compound & system & theory & d(O–Zr) of the new bond in the product [Å] \\
\hline
beta-ZrF$_4$ (100) & ligand transfer F* + Sn(acac)2 → acac* + SnF(acac), which hands acac to a top Zr atom (originally bonded to 6 F), surface area of 1.54 nm² per cell & r²SCAN+rVV10 & 2.12 \\